Computed values

crystal & space group & case & theory & remark & result & lab value \\
\hline
AgCu2Sb4 & R-3m & - & mBEEF & doubtful & near-Fermi-level density of states (DOS, window half-width ≈ 0.2 eV) 0.475 states/eV per atom & - \\
ZrW3CrN5 & R3m & - & PBEsol+DMFT & - & computed band gap 0.0 eV & - \\
TaNb2Co8Al & R3m & - & MACE-MPA-0 (machine-learned potential) & without LO-TO splitting & highest optical phonon frequency at Γ 335 cm⁻¹ & - \\
InSb3S2Te4 & Pm & +2% biaxial strain in the (001) plane & vdW-DF-C09 & - & computed band gap 0.3 eV & - \\
UPt4B & P6/mmm & +0.5% biaxial strain parallel to (11-20) & DFT (PBEsol) & - & magnetic moment per atom 0.3 μ_B/atom & - \\
PuF3 (plutonium(III) fluoride) & P63/mmc & - & DFT (PBEsol) & - & lattice parameter along the a axis 4.072 Å; lattice parameter c 7.111 Å; density 9.794 g cm⁻³; mean nearest-neighbour (NN) spacing 2.341 Å & a = 4.095, c = 7.254 Å (LaF3 type (tysonite)), density = 9.488 g/cm³ \\
ZrCu2Si & P63/mmc & - & DFT (PBEsol) & - & computed band gap 0.0 eV & - \\
C6H2B2Cl2Se4 & P-1 & ε_biax = -3% in the (001) plane, all other strains zero & BEEF-vdW & doubtful & hole effective mass (harmonic mean over directions) 2.296 m₀ & - \\
Hf2CS MAX phase & P63/mmc & - & DFT (r2SCAN) & - & lattice parameter along the a axis 3.374 Å; lattice parameter c 11.99 Å; density 11.27 g cm⁻³; mean nearest-neighbour (NN) spacing 2.377 Å; shortest center-to-vertex distance in the C coordination polyhedron 2.284 Å; longest C–neighbour distance in the first coordination sphere 2.284 Å & a = 3.36, c = 11.99 Å (MAX phase) \\
Cs2CaPb2Te4 & C2/m & - & PET-OMat-S (machine-learned potential) & - & bulk elastic modulus 14 GPa & - \\
SnMo2S4Te2 & Cm & - & r2SCAN+rVV10 & - & cell volume per atom 24 Å^3/atom & - \\
CsRbCa2P2 & P4mm & - & DFT (r2SCAN) & - & average electron effective mass 0.30 m₀ & - \\
Al4NP2Sb & P3m1 & in the unit cell of Ga4NP2Sb & hybrid DFT (HSE06) & - & computed band gap 0.0 eV & - \\
CAtN & R3m & - & DFT-LDA & - & computed band gap 3.7 eV & - \\
Ga6NP4As & P3m1 & - & DFT-LDA & doubtful: it includes the strain energy of another functional's geometry & ΔHf -0.3 eV per atom & - \\
FePtNi4 & Cmmm & +4.5% biaxial strain parallel to (100) & DFT (r2SCAN) & - & longest Ni–neighbour distance in the first coordination sphere 2.714 Å; (100) out-of-plane strain -5.439 % & - \\